DFT results

Q: What does r2SCAN meta-GGA give for the (10-14) surface of Zn2ScSbO6 [R3] (remark: may be polar)?
A: The surface energy is 1.7 J/m2.